Calculated properties

Sr2Al in C2/m by r2SCAN -> Al–Al nearest-neighbor distance 2.73 Å, shortest Sr–Al bond length 3.38 Å